{"compound": "(101)-oriented alpha-cristobalite SiO2 with 4.9 Q3 Si-OH surface sites per nm²", "system": "band of the Si-O stretch of OH bonded to Hf and Si (one mode per cell) at the reacting site before the step O-HfCl3* + glycol → O-HfCl2(OCH2CH2OH)* + HCl (earlier: HfCl4 binds at O-H and loses Cl as HCl), lateral cell size 1.6 nm²", "method": "r2SCAN+rVV10", "remark": "such values missed their lab check in r2SCAN+rVV10; less sure, as it couples to atoms that were held", "ν̃_harm [cm⁻¹]": 829, "harmonic vibrational frequency upon H-to-D isotopic substitution [cm⁻¹]": 809}